DFT results

Within DFT-r2SCAN, the (0001) surface of KPa2ScP4 [R-3m] (another cut) (remark: may be polar) is found to have a γ_surf of 0.75 J m⁻². The (001) surface of Pb19SnO20 [P4] was studied in DFT-r2SCAN, where its γ_surf equals 0.07 J m⁻². Experiment gives TiO2 (rutile, P42/mnm) a mean surface energy of 2.2 J/m² (anhydrous surface). The (100) surface of ramsdellite titanium(IV) oxide [No. 62] was studied in DFT-r2SCAN, where its γ_surf equals 0.65 J m⁻². Within DFT-r2SCAN, the (211) surface of IrRuTi2 [No. 123] is found to have a γ_surf of 2.34 J m⁻². Within DFT-r2SCAN, the (110) surface of HgCd3Nb4O14 [C2] is found to have a γ_surf of 1.02 J m⁻². The (010) surface of La6Cu5Sb8 [P2221] was studied in DFT-r2SCAN, where its γ_surf equals 0.88 J m⁻². Within DFT-r2SCAN, the (110) surface of Ga2Ru5Zr2 [No. 63] is found to have a γ_surf of 2.17 J m⁻². The (001) surface of SrGeOSe2 [No. 19] was studied in r2SCAN+rVV10, where its γ_surf equals 0.57 J m⁻².